| compound | symmetry | system | functional | calculated minimum direct band gap [eV] | expt. |
|---|---|---|---|---|---|
| rock-salt KCl | Fm-3m | - | PBE0@PBE | 7.370 | band gap = 8.7 eV |
| ordered Cd0.5Zn0.5Te | R3m | - | PW91 | 0.760 | - |
| diamond cubic Si | Fd-3m | - | GW (G₀W₀@PBE) | 3.179 | smallest direct gap = 3.4 eV (300 K) |
| LiC | Immm | +1.6% biaxial strain in the (001) plane | GW (G₀W₀@PBE) | 5.732 | - |
| zinc-blende gallium arsenide | F-43m | - | r2SCANh | 1.472 | band gap = 1.43 eV (zincblende) |
| zinc-blende gallium antimonide | - | - | r2SCANh | 0.995 | band gap = 0.75 eV (zincblende, 300 K) |
| zinc-blende ZnS | F-43m | - | HSE06@PBE | 3.425 | band gap = 3.6 eV (sphalerite, at Γ) |
| fluorite-type strontium fluoride | - | +0.75% biaxial strain in the (110) plane | DFT (PBEsol) | 6.886 | - |